Computed values

DFT-r2SCAN predicts that a (110) film of AlAs (approximately 12 Å thick, with Sb on the outermost As sites) has an E_vac − E_CBM of 4.23 eV.

PBE+D3(BJ) gives a sheet of Sn4S5Se3 in Pm, no. 6 (layer count 1) (remark: doubtful) an ionization potential of 6.10 eV.

DFT-PBEsol predicts that VMoNi4(100) surface in C2/m, no. 12 (6.3 Å thin film) has a density of electronic states g(E) within roughly 0.2 eV on either side of the Fermi level of 0.927 states/eV per atom.

DFT-PBE gives a sheet of Al4Ga2Te3Se3 (remark: doubtful) an ionization potential of 5.29 eV.